Relaxed structures from a DFT study of these cases:
- N on Si's site with added H near the interface of nitrided SiO2 on Si(001)
- N on Si's site near the interface of nitrided SiO2 on Si(001)

They can include metastable forms and reference structures, such as a clean host or a free molecule. Learned potentials proposed many of the starting structures, and made any amorphous part.

A periodic cell (H5N10O79Si168, net moment 1 μB), relaxed in r2SCAN:
262
Lattice="12.1738 0 0 0 12.1738 0 0.1774 0.0424 29.7856" pbc="T T T"
O 0.732 5.753 0.144
O 4.853 9.84 0.17
O 7.206 2.58 0.316
Si 10.687 11.714 0.335
Si 1.605 0.282 0.374
Si 8.755 3.037 0.564
O 1.278 3.393 0.647
Si 4.019 5.371 0.563
Si 10.756 7.867 0.598
Si 6.352 10.358 0.609
Si 5.772 1.905 0.678
Si 8.476 6.981 0.732
Si 3.405 9.271 0.722
Si 0.059 6.328 1.569
Si 9.78 1.248 1.745
Si 1.396 2.198 1.762
Si 10.928 9.865 1.812
Si 4.839 3.653 1.916
Si 8.594 4.951 1.897
Si 3.739 7.283 1.879
Si 7.333 8.631 1.904
Si 6.092 0.025 2.01
Si 2.407 10.927 1.97
Si 11.625 1.836 3.119
Si 10.539 5.434 3.106
Si 1.823 6.748 3.133
Si 8.012 0.606 3.231
Si 6.72 4.31 3.215
Si 5.539 7.911 3.247
Si 3.063 2.961 3.266
Si 9.147 9.273 3.25
Si 0.58 10.297 3.251
Si 4.226 11.633 3.308
Si 12.193 0.017 4.545
Si 11.026 3.644 4.544
Si 2.409 4.876 4.499
Si 9.833 7.32 4.462
Si 7.353 2.458 4.556
Si 6.124 6.098 4.61
Si 1.232 8.5 4.595
Si 4.877 9.749 4.579
Si 3.683 1.234 4.704
Si 8.557 11.011 4.67
Si 9.172 3.076 5.917
Si 0.639 4.273 5.927
Si 4.248 5.481 5.897
Si 7.996 6.718 5.885
Si 11.583 7.913 5.933
Si 3.065 9.125 5.941
Si 1.821 0.61 5.973
Si 5.549 1.84 5.983
Si 6.697 10.368 5.954
Si 10.409 11.598 5.969
Si 9.773 1.251 7.292
Si 1.24 2.464 7.307
Si 4.892 3.684 7.296
Si 8.554 4.91 7.292
Si 12.197 6.097 7.294
Si 3.664 7.294 7.296
Si 7.34 8.526 7.275
Si 11.002 9.745 7.306
Si 2.452 10.943 7.309
Si 6.107 12.165 7.346
Si 5.501 7.908 8.647
Si 9.154 9.146 8.642
Si 7.958 0.617 8.655
Si 11.59 1.85 8.653
Si 3.072 3.069 8.666
Si 6.699 4.329 8.671
Si 10.377 5.512 8.655
Si 1.846 6.701 8.674
Si 0.654 10.328 8.685
Si 4.266 11.536 8.697
Si 3.667 1.226 10
Si 7.343 2.467 9.971
Si 10.993 3.687 9.988
Si 9.747 7.329 10.023
Si 8.558 10.958 10.014
Si 12.22 12.186 9.994
Si 2.481 4.898 10.055
Si 6.067 6.143 10.091
Si 1.238 8.503 10.071
Si 4.85 9.676 10.072
Si 5.508 1.861 11.305
Si 9.175 3.084 11.323
Si 10.414 11.554 11.349
Si 1.859 0.617 11.377
Si 0.639 4.26 11.362
Si 7.935 6.723 11.41
Si 11.564 7.918 11.408
Si 6.711 10.336 11.351
Si 4.227 5.58 11.521
Si 3.021 9.05 11.522
Si 6.082 0.023 12.631
Si 9.84 1.255 12.621
Si 1.306 2.462 12.724
Si 4.968 3.687 12.685
Si 8.556 4.866 12.73
Si 12.097 6.034 12.68
Si 7.316 8.55 12.766
Si 11.001 9.762 12.776
Si 2.422 10.959 12.756
Si 3.523 7.304 13.126
Si 7.961 0.669 13.851
Si 11.662 1.776 14.04
Si 3.138 3.232 14.025
Si 4.266 11.631 14.035
Si 6.76 4.257 14.113
Si 10.375 5.405 14.113
Si 9.156 9.18 14.113
Si 5.539 7.994 14.235
Si 0.677 10.235 14.19
N 2.271 6.878 14.419
Si 2.519 5.231 15.245
Si 8.544 11.147 15.303
Si 3.775 1.346 15.358
Si 7.435 2.375 15.359
Si 9.827 7.293 15.38
Si 1.46 8.235 15.397
Si 11.051 3.568 15.459
Si 6.213 6.063 15.508
Si 12.243 12.17 15.534
Si 4.991 9.956 15.551
Si 5.771 1.323 16.625
Si 0.9 4.031 16.595
Si 1.901 1.002 16.698
Si 9.401 2.411 16.667
Si 4.226 5.887 16.732
Si 7.974 6.998 16.735
H 11.274 9.385 16.714
Si 6.644 11.264 16.702
Si 10.155 12.165 16.677
Si 11.592 7.928 16.773
Si 3.268 8.919 16.796
O 7.26 8.501 17.023
O 1.487 2.562 17.097
O 3.897 7.442 17.121
O 0.764 4.946 17.937
O 2.335 0.086 18.004
H 5.6 1.888 17.99
O 9.056 3.223 18.096
O 4.215 5.156 18.195
N 9.984 11.302 18.212
N 3.032 9.549 18.422
O 0.456 10.529 18.356
N 7.2 10.82 18.358
Si 7.056 9.115 18.528
Si 1.989 10.873 18.793
Si 8.451 6.708 19.022
O 5.591 8.758 19.069
Si 8.508 11.659 19.083
Si 11.261 7.463 19.198
Si 11.239 10.589 19.184
O 8.249 1.093 19.272
O 8.16 8.299 19.417
Si 8.414 2.699 19.494
Si 0.876 5.225 19.527
O 7.195 5.847 19.548
N 9.998 6.218 19.65
Si 4.074 8.757 19.597
Si 3.826 5.599 19.716
O 0.476 6.792 19.747
O 6.936 3.289 19.868
O 3.709 7.205 19.922
N 11.017 9.019 20.008
O 2.37 4.965 20.076
O 11.91 4.335 20.257
O 1.991 11.094 20.393
O 11.358 11.721 20.362
Si 6.577 4.734 20.531
O 8.79 11.146 20.6
Si 10.398 4.801 20.679
O 4.979 4.943 20.651
N 9.42 3.302 20.785
O 4.026 9.626 20.971
Si 10.116 11.677 21.407
Si 2.911 10.602 21.629
Si 10.759 9.007 21.75
O 7.351 4.977 21.937
O 9.845 0.896 22.085
O 10.517 5.341 22.225
O 9.433 8.202 22.204
Si 9.325 2.4 22.3
O 3.482 11.954 22.301
O 10.53 10.491 22.397
O 12.044 8.449 22.568
O 2.135 9.741 22.743
O 7.86 2.235 23.021
O 5.85 0.519 23.077
O 10.391 3.012 23.333
Si 7.062 5.638 23.383
Si 11.002 4.491 23.523
O 5.463 5.534 23.471
O 7.466 7.201 23.531
Si 4.314 0.326 23.559
O 0.435 4.437 23.602
Si 0.939 9.103 23.6
Si 8.766 8.167 23.693
Si 6.995 1.233 23.979
O 2.909 5.236 23.997
O 3.857 1.777 24.157
O 8.398 9.645 24.285
O 7.798 4.765 24.534
O 7.922 0.072 24.564
Si 4.38 5.433 24.636
H 9.706 7.544 24.618
O 1.434 7.909 24.572
O 0.354 10.253 24.563
Si 1.583 4.641 24.71
O 4.168 11.4 24.741
O 10.378 5.04 24.906
Si 8.731 10.988 25.147
O 10.286 11.441 25.084
O 6.193 1.963 25.23
Si 4.634 2.462 25.438
O 1.884 3.296 25.547
O 4.669 4.085 25.491
O 4.512 6.793 25.5
Si 8.983 4.631 25.636
Si 11.657 10.905 25.741
O 1.105 5.656 25.85
Si 0.898 7.229 25.942
O 5.363 9.391 25.896
Si 4.361 10.655 26.145
O 9.064 3.134 26.249
O 11.501 7.441 26.214
Si 5.26 7.862 26.464
O 0.351 12.043 26.487
O 2.977 10.006 26.709
O 8.355 10.755 26.702
O 8.716 5.641 26.847
O 6.735 7.347 26.797
N 3.774 2.047 26.9
O 11.253 9.875 26.913
Si 2.286 2.929 27.075
O 1.691 7.786 27.221
O 9.21 8.186 27.241
Si 10.808 8.392 27.317
O 4.849 11.747 27.256
O 10.791 1.478 27.479
Si 8.145 6.998 27.481
Si 9.389 2.258 27.583
O 1.149 2.011 27.725
Si 2.861 8.742 27.728
Si 12.238 0.835 27.76
N 8.223 1.042 27.844
H 7.258 1.341 27.778
O 4.29 7.957 27.763
Si 4.202 0.846 28.052
O 2.325 4.238 28.056
Si 8.431 11.542 28.117
O 9.524 3.3 28.838
O 11.332 8.069 28.798
O 9.85 11.324 28.897
O 2.937 0.415 28.975
O 5.337 1.475 29.018
O 7.283 10.848 29.025
O 7.934 6.781 29.055
H 5.105 5.614 29.189
O 2.55 9.188 29.236
N 0.203 0.101 29.346
Si 2.079 4.687 29.614

A periodic cell (H5N10O79Si168, charge +1), relaxed in r2SCAN:
262
Lattice="12.1738 0 0 0 12.1738 0 0.1774 0.0424 29.7856" pbc="T T T"
O 0.759 5.762 0.149
O 4.86 9.829 0.176
O 7.226 2.555 0.332
Si 10.687 11.715 0.333
Si 1.605 0.276 0.372
Si 8.77 3.035 0.547
Si 4.046 5.362 0.567
Si 10.77 7.848 0.596
Si 6.356 10.355 0.613
Si 5.787 1.893 0.689
O 1.297 3.407 0.677
Si 8.491 6.962 0.725
Si 3.413 9.261 0.726
Si 0.084 6.323 1.573
Si 9.804 1.25 1.739
Si 1.423 2.188 1.761
Si 10.948 9.854 1.793
Si 4.867 3.645 1.922
Si 8.623 4.939 1.894
Si 3.765 7.273 1.883
Si 7.354 8.622 1.891
Si 6.109 0.014 2.023
Si 2.424 10.921 1.975
Si 11.656 1.813 3.112
Si 10.574 5.411 3.095
Si 1.853 6.729 3.134
Si 8.042 0.597 3.222
Si 6.755 4.299 3.21
Si 5.572 7.896 3.243
Si 9.177 9.257 3.233
Si 0.599 10.275 3.242
Si 3.095 2.937 3.267
Si 4.252 11.61 3.319
Si 9.878 7.305 4.44
Si 7.397 2.45 4.546
Si 11.075 3.623 4.528
Si 2.446 4.854 4.494
Si 0.049 12.167 4.538
Si 6.169 6.086 4.604
Si 1.266 8.483 4.587
Si 4.925 9.728 4.586
Si 3.716 1.212 4.708
Si 8.602 11 4.655
Si 9.234 3.049 5.896
Si 0.68 4.247 5.922
Si 4.292 5.456 5.881
Si 8.055 6.697 5.865
Si 11.62 7.89 5.923
Si 3.103 9.105 5.93
Si 1.848 0.584 5.969
Si 5.596 1.828 5.962
Si 6.764 10.344 5.954
Si 10.445 11.576 5.97
Si 9.827 1.236 7.29
Si 1.273 2.436 7.303
Si 4.934 3.659 7.282
Si 8.641 4.892 7.255
Si 0.067 6.074 7.282
Si 3.712 7.27 7.271
Si 7.443 8.5 7.274
Si 11.045 9.717 7.299
Si 2.487 10.915 7.301
Si 6.18 12.161 7.318
Si 6.794 4.276 8.594
Si 1.897 6.673 8.65
Si 5.569 7.891 8.59
Si 4.32 11.563 8.634
Si 8.022 0.592 8.654
Si 11.634 1.827 8.669
Si 3.108 3.035 8.652
Si 10.439 5.484 8.661
Si 9.255 9.086 8.696
Si 0.684 10.296 8.683
Si 3.699 1.199 9.999
Si 7.395 2.448 9.954
Si 11.036 3.666 10.003
Si 2.501 4.866 10.027
Si 6.227 6.113 9.966
Si 4.979 9.719 9.956
Si 8.646 10.932 10.014
Si 0.084 12.15 9.999
Si 9.908 7.27 10.112
Si 1.284 8.459 10.054
Si 5.545 1.865 11.276
Si 9.209 3.056 11.33
Si 4.382 5.488 11.338
Si 6.775 10.354 11.323
Si 1.895 0.552 11.383
Si 0.68 4.206 11.391
Si 8.006 6.7 11.395
Si 3.107 9.162 11.352
Si 10.486 11.49 11.381
Si 11.76 7.798 11.576
Si 4.107 7.465 12.54
Si 6.128 0.042 12.597
Si 9.874 1.209 12.618
Si 1.328 2.389 12.722
Si 4.984 3.671 12.682
Si 8.565 4.846 12.736
Si 7.41 8.568 12.713
Si 11.111 9.693 12.836
Si 2.463 10.913 12.786
Si 0.203 5.86 12.988
Si 7.985 0.666 13.851
Si 11.676 1.713 14.047
Si 3.109 3.286 14.022
Si 4.29 11.73 13.983
Si 6.744 4.265 14.116
Si 10.363 5.355 14.137
Si 9.212 9.156 14.128
Si 5.61 8.09 14.204
Si 0.776 10.108 14.291
Si 1.809 5.213 14.795
Si 8.558 11.129 15.296
Si 3.729 1.387 15.369
Si 7.381 2.356 15.36
Si 10.91 3.46 15.448
Si 6.025 6.084 15.441
Si 9.761 7.243 15.412
Si 4.984 10.083 15.482
N 2.496 6.638 15.605
Si 12.252 12.107 15.555
Si 1.501 8.162 15.865
Si 5.727 1.316 16.623
Si 0.712 3.958 16.55
Si 3.953 6.359 16.591
Si 1.849 1.009 16.721
Si 9.317 2.333 16.685
Si 7.821 6.984 16.721
Si 6.659 11.277 16.689
Si 10.152 12.124 16.697
H 11.145 9.413 16.753
Si 11.466 7.961 16.883
Si 3.354 9.18 16.926
O 7.127 8.488 17.046
O 1.396 2.555 17.087
O 4.248 7.828 17.214
O 0.68 4.976 17.824
O 3.791 5.422 17.923
H 5.589 1.888 17.987
O 2.269 0.178 18.079
O 9.034 3.191 18.095
N 9.979 11.298 18.242
N 7.199 10.824 18.333
O 0.464 10.527 18.431
N 3.133 9.76 18.539
Si 7.033 9.128 18.559
Si 1.968 10.974 18.898
Si 8.402 6.703 18.987
Si 8.491 11.659 19.096
Si 11.159 7.481 19.245
Si 11.226 10.586 19.236
O 8.205 1.087 19.281
O 5.646 8.836 19.3
Si 0.778 5.223 19.43
O 8.196 8.307 19.362
Si 8.364 2.695 19.493
Si 3.673 5.696 19.544
O 7.116 5.888 19.495
N 9.922 6.208 19.648
O 0.388 6.782 19.704
Si 4.089 8.843 19.697
O 6.88 3.306 19.792
O 3.627 7.287 19.876
O 2.273 4.999 19.983
O 11.826 4.304 20.143
N 10.979 9.027 20.067
O 4.869 4.951 20.349
Si 6.47 4.75 20.427
O 11.32 11.724 20.407
O 1.936 11.164 20.493
O 8.753 11.137 20.611
Si 10.344 4.782 20.654
N 9.351 3.303 20.79
O 3.97 9.65 21.096
Si 10.067 11.673 21.439
Si 2.859 10.652 21.72
Si 10.724 9.012 21.807
O 7.192 4.976 21.861
O 9.78 0.897 22.093
O 10.528 5.327 22.187
O 9.406 8.188 22.242
Si 9.275 2.405 22.309
O 10.475 10.497 22.442
O 3.435 12.012 22.358
O 12.014 8.453 22.61
O 2.079 9.796 22.823
O 7.82 2.25 23.043
O 5.82 0.532 23.113
O 10.362 3.014 23.319
Si 6.98 5.634 23.327
Si 10.985 4.488 23.505
O 5.385 5.514 23.455
O 7.377 7.201 23.467
Si 4.287 0.362 23.606
O 0.414 4.418 23.615
Si 8.683 8.15 23.705
Si 0.904 9.096 23.653
Si 6.973 1.241 24.008
O 2.866 5.244 24.048
O 3.849 1.82 24.194
O 8.343 9.635 24.297
O 7.771 4.773 24.456
O 7.902 0.073 24.576
O 1.433 7.886 24.584
O 0.301 10.209 24.638
Si 1.541 4.634 24.743
Si 4.345 5.44 24.66
H 9.569 7.495 24.661
O 4.131 11.431 24.78
O 10.341 5.058 24.869
O 10.248 11.421 25.117
Si 8.69 10.976 25.16
O 6.188 1.975 25.268
Si 4.633 2.487 25.476
O 4.661 4.109 25.533
O 4.511 6.809 25.501
O 1.858 3.291 25.576
Si 8.941 4.642 25.583
Si 11.615 10.902 25.793
O 1.035 5.645 25.878
O 5.335 9.402 25.905
Si 0.872 7.226 25.953
O 9.039 3.15 26.216
O 11.475 7.487 26.191
Si 4.337 10.664 26.169
Si 5.24 7.876 26.477
O 0.322 12.054 26.5
O 2.955 10.017 26.741
O 8.312 10.743 26.716
O 8.659 5.65 26.792
O 6.714 7.38 26.831
N 3.773 2.055 26.928
O 11.219 9.899 26.992
Si 2.282 2.93 27.097
O 1.667 7.782 27.232
O 9.196 8.182 27.272
Si 10.792 8.395 27.334
O 4.851 11.748 27.277
O 10.792 1.518 27.485
Si 8.127 6.993 27.482
H 7.256 1.337 27.645
Si 9.377 2.279 27.553
Si 2.837 8.738 27.742
Si 12.227 0.85 27.771
N 8.216 1.054 27.804
O 1.155 2.011 27.762
O 4.265 7.955 27.772
Si 4.202 0.846 28.068
O 2.33 4.243 28.07
Si 8.415 11.559 28.113
O 9.501 3.32 28.814
O 11.34 8.019 28.795
O 9.833 11.359 28.902
O 2.938 0.396 28.981
O 5.331 1.472 29.042
O 7.277 10.874 29.039
O 7.95 6.729 29.056
H 5.135 5.602 29.194
O 2.538 9.171 29.259
N 0.199 0.102 29.352
Si 2.1 4.689 29.625

A periodic cell (H5N10O79Si168, charge +1), relaxed in r2SCAN:
262
Lattice="12.1738 0 0 0 12.1738 0 0.1774 0.0424 29.7856" pbc="T T T"
O 0.747 5.763 0.148
O 4.861 9.842 0.18
O 7.212 2.582 0.323
Si 10.693 11.718 0.339
Si 1.609 0.286 0.374
Si 8.761 3.042 0.562
Si 4.033 5.378 0.569
Si 10.767 7.874 0.603
Si 6.36 10.362 0.615
Si 5.777 1.905 0.676
O 1.291 3.407 0.661
Si 8.489 6.985 0.738
Si 3.414 9.272 0.73
Si 0.076 6.338 1.571
Si 9.791 1.255 1.748
Si 1.408 2.203 1.764
Si 10.941 9.87 1.819
Si 4.854 3.658 1.919
Si 8.61 4.955 1.901
Si 3.758 7.287 1.891
Si 7.351 8.641 1.913
Si 6.103 0.031 2.017
Si 2.42 10.933 1.978
Si 11.637 1.842 3.122
Si 10.556 5.439 3.107
Si 1.84 6.753 3.139
Si 8.026 0.615 3.236
Si 6.737 4.315 3.219
Si 3.078 2.965 3.268
Si 5.561 7.916 3.258
Si 9.166 9.286 3.263
Si 0.594 10.301 3.257
Si 4.244 11.634 3.319
Si 0.034 0.024 4.548
Si 11.046 3.651 4.547
Si 2.428 4.881 4.502
Si 9.855 7.327 4.465
Si 7.376 2.468 4.563
Si 6.15 6.104 4.619
Si 1.253 8.506 4.601
Si 4.908 9.754 4.595
Si 3.701 1.242 4.707
Si 8.582 11.031 4.685
Si 9.199 3.086 5.927
Si 0.658 4.281 5.932
Si 4.27 5.486 5.898
Si 8.027 6.722 5.896
Si 11.603 7.921 5.937
Si 3.089 9.131 5.945
Si 1.836 0.619 5.971
Si 5.571 1.847 5.982
Si 6.736 10.371 5.975
Si 10.432 11.625 5.991
Si 9.811 1.285 7.329
Si 1.26 2.471 7.308
Si 4.919 3.69 7.296
Si 8.592 4.92 7.306
Si 0.046 6.107 7.3
Si 3.693 7.299 7.297
Si 7.393 8.525 7.301
Si 11.02 9.755 7.306
Si 2.474 10.955 7.304
Si 6.136 12.179 7.347
Si 5.535 7.911 8.646
Si 7.983 0.628 8.665
Si 11.633 1.903 8.703
Si 3.095 3.065 8.655
Si 6.733 4.327 8.665
Si 10.413 5.526 8.684
Si 1.871 6.711 8.674
Si 9.213 9.138 8.69
Si 0.667 10.351 8.671
Si 4.289 11.551 8.687
Si 12.232 0.024 9.995
Si 3.69 1.232 10
Si 7.379 2.48 9.982
Si 2.515 4.896 10.037
Si 1.252 8.528 10.048
Si 4.881 9.692 10.049
Si 8.572 10.964 10.022
Si 11.061 3.755 10.071
Si 6.127 6.146 10.078
Si 9.827 7.32 10.098
Si 5.536 1.866 11.301
Si 9.214 3.102 11.339
Si 10.419 11.574 11.346
Si 1.873 0.614 11.366
Si 7.971 6.727 11.432
Si 6.717 10.34 11.355
Si 0.74 4.343 11.469
Si 4.277 5.548 11.47
Si 11.672 7.929 11.501
Si 3.029 9.088 11.472
Si 6.088 0.027 12.63
Si 9.852 1.263 12.634
Si 1.333 2.447 12.728
Si 5.024 3.691 12.688
Si 8.668 4.897 12.749
Si 7.263 8.536 12.771
Si 10.963 9.782 12.777
Si 2.413 10.959 12.756
Si 0.301 6.183 12.951
Si 3.473 7.275 12.981
Si 7.965 0.67 13.855
Si 11.676 1.78 14.048
Si 3.175 3.189 14.007
Si 4.259 11.639 14.024
Si 6.833 4.266 14.112
N 1.837 6.712 14.117
Si 9.111 9.175 14.119
Si 10.52 5.452 14.152
Si 5.446 7.96 14.245
Si 0.628 10.274 14.177
Si 2.418 5.142 15.178
Si 8.517 11.141 15.31
Si 3.769 1.331 15.377
Si 7.428 2.366 15.367
Si 9.781 7.289 15.386
Si 1.291 8.249 15.372
Si 11.037 3.548 15.481
Si 6.176 6.034 15.499
Si 4.94 9.96 15.539
Si 12.222 12.178 15.556
Si 5.761 1.319 16.636
Si 0.861 3.978 16.621
Si 1.89 0.982 16.716
Si 9.379 2.397 16.683
Si 4.152 5.874 16.657
Si 7.924 6.984 16.734
Si 3.208 8.894 16.742
H 11.193 9.416 16.737
Si 6.611 11.254 16.707
Si 10.127 12.153 16.693
Si 11.49 7.958 16.811
O 3.86 7.429 17.038
O 7.244 8.502 17.001
O 1.48 2.535 17.14
O 0.749 4.956 17.914
O 2.327 0.051 18.004
H 5.59 1.882 18
O 9.039 3.213 18.105
O 4.079 5.121 18.105
N 9.95 11.289 18.219
N 2.96 9.5 18.373
O 0.412 10.525 18.351
N 7.165 10.808 18.357
Si 7.016 9.103 18.512
Si 1.95 10.842 18.785
Si 8.409 6.697 19.022
O 5.534 8.738 18.997
Si 8.473 11.647 19.092
Si 11.212 7.459 19.228
Si 11.205 10.581 19.198
O 8.218 1.082 19.261
O 8.107 8.286 19.413
Si 8.386 2.686 19.5
Si 0.832 5.212 19.513
O 7.151 5.825 19.517
Si 4.024 8.722 19.547
Si 3.766 5.56 19.655
N 9.953 6.212 19.652
O 0.433 6.778 19.74
O 3.665 7.167 19.844
O 6.904 3.27 19.855
N 10.985 9.014 20.025
O 2.321 4.936 20.061
O 11.859 4.313 20.214
O 1.967 11.054 20.384
O 11.326 11.716 20.369
Si 6.536 4.716 20.51
O 4.933 4.91 20.569
O 8.759 11.137 20.606
Si 10.36 4.785 20.678
N 9.382 3.294 20.79
O 3.991 9.583 20.921
Si 10.085 11.672 21.417
Si 2.9 10.567 21.617
Si 10.738 9.004 21.775
O 7.301 4.977 21.915
O 9.813 0.893 22.083
O 10.51 5.33 22.215
O 9.419 8.189 22.221
Si 9.292 2.395 22.31
O 3.487 11.914 22.282
O 10.501 10.49 22.409
O 12.031 8.453 22.58
O 2.137 9.707 22.737
O 7.827 2.229 23.022
O 5.838 0.487 23.082
O 10.365 3.008 23.333
Si 7.028 5.634 23.371
Si 10.985 4.484 23.523
O 5.43 5.528 23.456
O 7.432 7.197 23.516
Si 4.298 0.297 23.555
O 0.417 4.424 23.607
Si 0.936 9.097 23.611
Si 8.737 8.154 23.707
Si 6.977 1.214 23.984
O 2.884 5.24 24.006
O 3.841 1.751 24.148
O 8.387 9.635 24.297
O 7.779 4.764 24.516
O 7.922 0.065 24.562
Si 4.362 5.423 24.636
H 9.662 7.515 24.636
O 1.422 7.904 24.585
O 0.362 10.262 24.561
Si 1.563 4.635 24.718
O 4.137 11.379 24.74
O 10.356 5.043 24.897
O 10.285 11.433 25.08
O 6.174 1.941 25.232
Si 8.729 10.982 25.152
Si 4.616 2.443 25.429
O 4.655 4.066 25.473
O 4.514 6.774 25.511
O 1.874 3.291 25.553
Si 8.961 4.635 25.628
Si 11.659 10.908 25.741
O 1.079 5.648 25.859
O 5.343 9.38 25.898
Si 0.884 7.222 25.955
Si 4.343 10.645 26.149
O 9.05 3.139 26.247
O 11.486 7.44 26.221
Si 5.249 7.854 26.474
O 0.346 12.05 26.488
O 2.963 10.001 26.728
O 8.358 10.757 26.709
O 8.694 5.648 26.836
O 6.726 7.358 26.819
N 3.767 2.039 26.898
O 11.255 9.878 26.913
Si 2.284 2.928 27.081
O 1.679 7.776 27.234
O 9.205 8.191 27.257
Si 10.803 8.399 27.323
O 4.844 11.742 27.251
O 10.79 1.487 27.482
Si 8.139 7.002 27.49
Si 9.385 2.265 27.581
O 1.148 2.016 27.742
Si 2.85 8.732 27.741
Si 12.236 0.84 27.762
N 8.222 1.047 27.848
H 7.257 1.342 27.768
O 4.277 7.946 27.772
Si 4.203 0.842 28.05
O 2.335 4.238 28.061
Si 8.434 11.548 28.122
O 9.524 3.308 28.836
O 11.336 8.083 28.805
O 9.852 11.33 28.905
O 2.942 0.412 28.979
O 5.338 1.473 29.019
O 7.288 10.855 29.033
O 7.944 6.774 29.066
H 5.124 5.622 29.199
O 2.55 9.177 29.254
N 0.206 0.103 29.35
Si 2.092 4.694 29.616
